Simulation summary

Task: estimate the HSE06 result for rhombohedral CdAlSbSe (R3m).
Answer: computed E_g^dir 1.24 eV

Task: estimate the Ziman's formula (on r2SCAN's electron-phonon coupling, with PBEsol's spin-orbit correction) result for C15 TaV₂ (Fd3̄m).
Answer: relative increase in electron-phonon resistivity with temperature at 300 K in r²SCAN (spin-orbit correction included, if any) 0.379 % per K

Q: What does ensemble Monte Carlo (on r2SCAN's valleys corrected by HSE06, with an input set by hand) give for monoclinic CuScSe₂ (C2/m) (bands: hse06, direction: fastest, kelvin: 300, field: 20, length: 50, deformation: 0.5) (remark: with an input chosen by hand, with imaginary phonons left out, with couplings borrowed from higher states)?
A: The maximum of the electron velocity–field curve is 0.75 10⁷ cm/s, the electric field to reach 90% of the maximum electron drift velocity is 140 kV/cm, the v_drift (electrons, F = 20 kV/cm) is 0.138 10⁷ cm/s, the average electron energy at 20 kV/cm is 0.043 eV, the mean electron velocity over the first 50 nm of travel (E = 20 kV/cm) is 0.13 10⁷ cm/s and the electron mobility parallel to the electric field (Monte Carlo) is 72 cm² V⁻¹ s⁻¹.

Task: estimate the r2SCAN+rVV10 result for LaBiSb (P4/nmm).
Answer: hyperbolic window width ΔE 0.00 eV, C* (CIE L*C*h) 4, CIELAB L* 78, redness (a*) -3, yellowness (b*) 3 and smallest principal value of ħω_p 4.34 eV